Computed values

Within r2SCAN, the 119Sn Mössbauer spectrum of TiNiSi-type LaPtSn is found to have a δ(Sn) relative to CaSnO3 or SnO2 of 1.76 mm/s, a quadrupole splitting (QS) at the Sn site of -0.67 mm/s, an electric field gradient Vzz at Sn of 7.96 ×10²¹ V/m² and an EFG asymmetry parameter η at the Sn site of 0.24. The 119Sn Mössbauer spectrum of Pd3Sn2 (space group Ibam) was studied in r2SCAN, where its δ(Sn) relative to CaSnO3 or SnO2 equals 1.97 mm/s, its quadrupole splitting (QS) at the Sn site equals 0.86 mm/s, its electric field gradient Vzz at Sn equals -9.99 ×10²¹ V/m² and its EFG asymmetry parameter η at the Sn site equals 0.47. The 119Sn Mössbauer spectrum of CaSe4SnSr2 (space group No. 10) was studied in r2SCAN+rVV10, where its δ(Sn) relative to CaSnO3 or SnO2 equals 4.02 mm/s, its quadrupole splitting (QS) at the Sn site equals -0.03 mm/s, its electric field gradient Vzz at Sn equals 0.32 ×10²¹ V/m² and its EFG asymmetry parameter η at the Sn site equals 0.44. The 119Sn Mössbauer spectrum of Mg15Sn (space group P-6m2) was studied in r2SCAN, where its δ(Sn) relative to CaSnO3 or SnO2 equals 2.28 mm/s, its quadrupole splitting (QS) at the Sn site equals -0.28 mm/s, its electric field gradient Vzz at Sn equals 3.32 ×10²¹ V/m² and its EFG asymmetry parameter η at the Sn site equals 0.00. Within r2SCAN+rVV10, the 119Sn Mössbauer spectrum of Br6NiSn (space group No. 163) is found to have a δ(Sn) relative to CaSnO3 or SnO2 of 1.12 mm/s, a quadrupole splitting (QS) at the Sn site of -0.05 mm/s, an electric field gradient Vzz at Sn of 0.61 ×10²¹ V/m² and an EFG asymmetry parameter η at the Sn site of 0.00. The 119Sn Mössbauer spectrum of Ba3Pd9Sn2 (space group No. 71) was studied in r2SCAN, where its δ(Sn) relative to CaSnO3 or SnO2 equals 1.73 mm/s, its quadrupole splitting (QS) at the Sn site equals -1.12 mm/s, its electric field gradient Vzz at Sn equals 12.6 ×10²¹ V/m² and its EFG asymmetry parameter η at the Sn site equals 0.68. The 119Sn Mössbauer spectrum of Mg14CoSn (space group P-6m2) was studied in r2SCAN, where its δ(Sn) relative to CaSnO3 or SnO2 equals 2.25 mm/s, its quadrupole splitting (QS) at the Sn site equals -0.20 mm/s, its electric field gradient Vzz at Sn equals 2.41 ×10²¹ V/m² and its EFG asymmetry parameter η at the Sn site equals 0.01. The 119Sn Mössbauer spectrum of Li2ThSnBr8 (space group P-1) was studied in r2SCAN+rVV10, where its δ(Sn) relative to CaSnO3 or SnO2 equals 4.21 mm/s, its quadrupole splitting (QS) at the Sn site equals 0.72 mm/s, its electric field gradient Vzz at Sn equals -7.98 ×10²¹ V/m² and its EFG asymmetry parameter η at the Sn site equals 0.75. Within r2SCAN+rVV10, the 119Sn Mössbauer spectrum of CaSnS3 (space group P21/c) is found to have a δ(Sn) relative to CaSnO3 or SnO2 of 1.33 mm/s, a quadrupole splitting (QS) at the Sn site of 0.96 mm/s, an electric field gradient Vzz at Sn of -11.3 ×10²¹ V/m² and an EFG asymmetry parameter η at the Sn site of 0.37. Within r2SCAN, the 119Sn Mössbauer spectrum of NiS3SnTi (space group No. 11) is found to have a δ(Sn) relative to CaSnO3 or SnO2 of 3.59 mm/s, a quadrupole splitting (QS) at the Sn site of 1.14 mm/s, an electric field gradient Vzz at Sn of -13.1 ×10²¹ V/m² and an EFG asymmetry parameter η at the Sn site of 0.54. Within r2SCAN, the 119Sn Mössbauer spectrum of BaCo4Sn12 (space group No. 204) is found to have a δ(Sn) relative to CaSnO3 or SnO2 of 2.27 mm/s. The 119Sn Mössbauer spectrum of Cr4GeN2Sn (space group No. 187) was studied in r2SCAN, where its δ(Sn) relative to CaSnO3 or SnO2 equals 1.88 mm/s, its quadrupole splitting (QS) at the Sn site equals 1.85 mm/s, its electric field gradient Vzz at Sn equals -22.3 ×10²¹ V/m² and its EFG asymmetry parameter η at the Sn site equals 0.00. Within r2SCAN, the 119Sn Mössbauer spectrum of O8SnV2W (space group No. 65) is found to have a δ(Sn) relative to CaSnO3 or SnO2 of 0.31 mm/s, a quadrupole splitting (QS) at the Sn site of 1.51 mm/s, an electric field gradient Vzz at Sn of -17.8 ×10²¹ V/m² and an EFG asymmetry parameter η at the Sn site of 0.36. Within r2SCAN+rVV10, the 119Sn Mössbauer spectrum of Se4Sn4Te (space group No. 87) is found to have a δ(Sn) relative to CaSnO3 or SnO2 of 3.08 mm/s, a quadrupole splitting (QS) at the Sn site of -0.35 mm/s, an electric field gradient Vzz at Sn of 3.99 ×10²¹ V/m² and an EFG asymmetry parameter η at the Sn site of 0.64. Within r2SCAN+rVV10, the 119Sn Mössbauer spectrum of Br8CeNa2Sn (space group No. 10) is found to have a δ(Sn) relative to CaSnO3 or SnO2 of 3.27 mm/s, a quadrupole splitting (QS) at the Sn site of 0.75 mm/s, an electric field gradient Vzz at Sn of -8.99 ×10²¹ V/m² and an EFG asymmetry parameter η at the Sn site of 0.19. The 119Sn Mössbauer spectrum of Ge2Hf5Sn (space group No. 140) was studied in r2SCAN, where its δ(Sn) relative to CaSnO3 or SnO2 equals 1.53 mm/s, its quadrupole splitting (QS) at the Sn site equals -0.31 mm/s, its electric field gradient Vzz at Sn equals 3.74 ×10²¹ V/m² and its EFG asymmetry parameter η at the Sn site equals 0.00.